DFT results

formula  symmetry  method  result
TaMnFeCo  #216  r2SCAN meta-GGA  electron occupation of the 3d subshell per cobalt atom 7.8; centre of gravity of the occupied Co 3d states with respect to the Fermi energy -2.38 eV
Sr8AsP3Cl4  #166  r2SCAN+rVV10  me* (DOS) 1.1 m_e; conduction band effective density of states Nc at 300 K 2.9e+19 cm⁻³; energy offset of the second conduction band from the first 0.00 eV; hole eff. mass 2.9 m_e; hole density-of-states effective mass 4.6 m_e; effective density of states at the valence band edge at 300 K 2.5e+20 cm⁻³
HfCo6Si4  P-6m2  r2SCAN meta-GGA  ΔEf -0.50 eV/atom
MgNb2Rh3  P4/mmm  r2SCAN meta-GGA  interband ε2 at 0.5 eV 88; interband ε2 at 0.75 eV 45; interband ε2 at 1 eV 30; interband ε2 at 1.25 eV 21; interband ε2 at 1.5 eV 24; interband ε2 at 2 eV 30
Ti2V3Si4  #14  r2SCAN meta-GGA  interband ε2 at 3 eV 14; interband ε2 at 5 eV 8.6
TiAgAu  P4/nmm  r2SCAN meta-GGA  orbital-resolved DOS at EF for Ti 3d (eV⁻¹ per Ti atom) 0.74; orbital-resolved DOS at EF for Ag 4d (eV⁻¹ per Ag atom) 0.040; orbital-resolved DOS at EF for Au 5d (eV⁻¹ per Au atom) 0.057
HfTaFe4  F-43m  r2SCAN meta-GGA  plasma frequency ωp 3.55 eV; root-mean-square Fermi velocity 3.41 ×10⁵ m/s; bulk resistivity × electron mean free path 13.9 ×10⁻¹⁶ Ω m²; current spin polarization -16 %
Ti2MoGe2  #127  r2SCAN meta-GGA  spectral reflectance R(λ) at 450 nm 53 %; spectral reflectance R(λ) at 550 nm 50 %; spectral reflectance R(λ) at 633 nm 50 %; spectral reflectance R(λ) at 650 nm 50 %
ScMg6Zn6  #71  r2SCAN meta-GGA  spectral reflectance R(λ) at 450 nm 76 %; spectral reflectance R(λ) at 550 nm 74 %; spectral reflectance R(λ) at 633 nm 74 %; spectral reflectance R(λ) at 650 nm 74 %
Co2As2O7  #2  r2SCAN+U  me* (DOS) 0.40 m_e; conduction band effective density of states Nc at 300 K 6.4e+18 cm⁻³; energy offset of the next same-spin conduction band 0.52 eV; hole eff. mass 15 m_e; hole density-of-states effective mass 6.7 m_e; effective density of states at the valence band edge at 300 K 4.4e+20 cm⁻³
Hf4MnIr2  #166  r2SCAN meta-GGA  interband ε2 at 3 eV 17; interband ε2 at 5 eV 10
La2Pt3CuGe4  #115  r2SCAN meta-GGA  distance between the nearest platinum and germanium atoms 2.51 Å; distance between the nearest copper and germanium atoms 2.53 Å; distance between the nearest lanthanum and platinum atoms 3.32 Å
SrCu12  #139  r2SCAN meta-GGA  unscreened Drude plasma frequency ħω_p 5.35 eV; unscreened plasma energy (minimum over polarisation directions) 4.65 eV; lowest plasmon energy ħω_pl 7.73 eV; negative of the ratio of the real to the imaginary part of the permittivity at 633 nm 0.91; αs (opaque sample) 27 %; T_lum (film thickness 10 nm) 34 %
Na2ScInS4  #10  HSE06 hybrid DFT  calculated min. direct gap 2.67 eV; calculated Eg (with SOC) 2.32 eV
Cu2NiMn3O8  R-3m  r2SCAN+U  calculated band gap of the insulating spin channel 1.92 eV
TmH3  P-3c1  r2SCAN meta-GGA  elastic constant C11 208 GPa; elastic constant C12 59.0 GPa; elastic constant C13 22.0 GPa; elastic constant C33 191 GPa; elastic constant C44 45.6 GPa; elastic constant C14 -1.9 GPa